DFT results

According to optB88-vdW//rev-vdW-DF2, the AlI₃/Mo(111) adsorption system (remark: the same calculation in rev-vdW-DF2 missed its lab check on binding energies) has a harmonic free energy of adsorption at 10 Pa (200 °C) of -3.20 eV, a harmonic free energy of adsorption at 10 Pa (300 °C) of -2.93 eV and a harmonic free energy of adsorption at 10 Pa (400 °C) of -2.67 eV.
At the RPBE//rev-vdW-DF2 level, AlH2F adsorbed on Ru(0001) (remark: the same calculation in rev-vdW-DF2 missed its lab check on binding energies) shows a harmonic free energy of adsorption at 10 Pa (200 °C) of -1.68 eV, a harmonic free energy of adsorption at 10 Pa (300 °C) of -1.43 eV and a harmonic free energy of adsorption at 10 Pa (400 °C) of -1.18 eV.